Crystal & Symmetry & System & Functional & Remark & Result \\
\hline
Sc$_3$InC & R$\bar{3}$m, #166 & B on the C site, 1 in 7 & WC & - & density of electronic states g(E) within roughly 0.4 eV on either side of the Fermi level 0.576 states/eV per atom \\
TaRh$_2$Ni & I4/mmm, #139 & neutral vacancy on the Ni sublattice, 32-atom cell & r2SCAN meta-GGA & - & density of electronic states g(E) within roughly 0.4 eV on either side of the Fermi level 0.946 states/eV per atom \\
Ba$_2$Ir$_3$O$_8$ & C2/m, #12 & - & HSE06 hybrid DFT & doubtful: the average over energy may be far from the value at the Fermi level itself, and can even change the other way & density of electronic states g(E) within roughly 0.4 eV on either side of the Fermi level 0.220 states/eV per atom \\
Ba$_3$BiO & Pm$\bar{3}$m, #221 & In on the Bi site, 1 in 8 & r2SCAN+SOC & doubtful & density of electronic states g(E) within roughly 0.4 eV on either side of the Fermi level 0.527 states/eV per atom \\
ordered ScTe$_{0.5}$Se$_{0.5}$ & R3m, #160 & S on the Te site, 1 in 7 & DFT (PBEsol) & - & density of electronic states g(E) within roughly 0.4 eV on either side of the Fermi level 0.459 states/eV per atom \\
Zr2NiGe2 & C2/m & Pd substituting for Ni, 1 in 6 & optPBE-vdW & - & density of electronic states g(E) within roughly 0.4 eV on either side of the Fermi level 0.536 states/eV per atom \\
Ni3In & Pm-3m & Sn substituting for In, 1 in 8 & BLYP & - & density of electronic states g(E) within roughly 0.4 eV on either side of the Fermi level 1.087 states/eV per atom; spin polarization near the Fermi level -26.29 %; net spin magnetic moment per cell 4.992 μ_B; maximum local spin moment 0.223 μ_B \\
BaCaMg4Bi4 & Cmmm & - & revTPSS & - & density of electronic states g(E) within roughly 0.4 eV on either side of the Fermi level 0.110 states/eV per atom \\